[ωB97M-V/SMD//B3LYP-D4 with no outer waters] aqueous [Ni(NH3)(OH)(H2O)4]⁺, octahedral, triplet: Ni–NH3 Wiberg bond index = 0.21, Wiberg index for the nickel–hydroxide bond = 0.27, Ni–OH2 Wiberg bond index = 0.14